Experiment gives TiO2 (anatase, I41/amd) an electron mass of 1 m_e (approximate) and an electron mass of 1 m_e (smallest effective mass, slightly oxygen-deficient). r2SCAN gives TiO2 (Pnma, #62) an electron mass parallel to the b-axis of 1.5 m₀, an effective electron mass in the a direction of 2.0 m₀ and a conduction-band effective mass along c of 35 m₀. r²SCAN+rVV10 shifted to the HSE06 gap gives RbNaCdSe2 (P3m1, #156) a refractive index at 589 nm (E ⊥ c) of 2.36 and a refractive index n in the crystallographic c direction at λ = 589 nm of 2.42. r2SCAN predicts that FrPdF5 (Imma, #74) has a hole effective mass along the b axis of 5.5 m₀ and a hole mass parallel to the c-axis of 5.8 m₀. r2SCAN predicts that ZrPt4Al3 (R-3m, #166) has a spectral position of the reflectivity minimum of 420 nm and a reflectance at the dip minimum of 38 %. r2SCAN predicts that Ba2Rh2Zn (Immm, #71) has a principal EFG component V_zz at the Zn site of 9.16 ×10²¹ V/m², a Zn quadrupolar asymmetry parameter η_Q of 0.69, a magnitude of e²qQ/h at the Zn site of 27.0 MHz and a position of the highest-frequency peak in the zinc NQR spectrum of 7.52 MHz. r2SCAN gives CeCoPH (P4/nmm) a perceptual lightness L* of 76, an a* coordinate in CIELAB color space of -3, a CIELAB b* of 12 and a C*_ab of 12. HSE06 predicts that V4O7F5 (P1, #1) has a calculated E_g^dir of 2.46 eV. r2SCAN predicts that PdNb4S8 (P63/mmc, #194) has a real permittivity ε′ at 633 nm of 10 and an imaginary part of the relative permittivity at 633 nm of 4.2. r2SCAN gives TaCoB4 (P6/mmm) a 5d orbital population per Ta atom (occupied states) of 3.9, an occupied Ta 5d band centre relative to E_F of -5.31 eV, a 3d orbital population per Co atom (occupied states) of 7.9, an occupied Co 3d band centre relative to E_F of -2.55 eV, a 2p orbital population per B atom (occupied states) of 2.6 and an occupied B 2p band centre relative to E_F of -6.73 eV. r2SCAN gives HfTiCu (P4/mmm, #123) a stiffness matrix element C11 of 211 GPa, a stiffness matrix element C12 of 74.7 GPa, a stiffness matrix element C13 of 105 GPa, a stiffness matrix element C33 of 171 GPa, a stiffness matrix element C44 of 76.8 GPa and a stiffness matrix element C66 of 50.8 GPa. r2SCAN gives CuCrRhSe4 (Imma, #74) a ρλ product along the least favorable axis of 44.6 ×10⁻¹⁶ Ω m² and a degree of transport spin polarisation of 9 %. HSE06 predicts that IF3 (Pnma) has a calculated E_g^dir of 3.68 eV, a calculated electronic band gap E_g with SOC included of 3.62 eV and a calculated direct band gap with SOC of 3.71 eV.